Simulation summary

compound	space group	theory	width of the photon-energy range with hyperbolic dispersion [eV]	mean imaginary part of the interband dielectric function from 800 to 2500 nm
Ca1 Mg7	P$\bar{6}$m2	DFT-r2SCAN	0.00	69
Ag4 Sn1 Zn5	Immm	DFT-r2SCAN	0.00	42